Simulation summary

[DFT (LDA)] ordered Mg₀.₅Zn₀.₅Ag (Fm-3m): elastic constant C44 = 64.99 GPa, Poisson's ratio (Hill) = 0.370